Simulation summary

Compound & Space group & Method & Valence spin splitting [meV] & Conduction spin splitting [meV] \\
\hline
Ag7BrCl2S2 & Imm2 & r2SCAN with spin–orbit coupling & 4 & 0.00 \\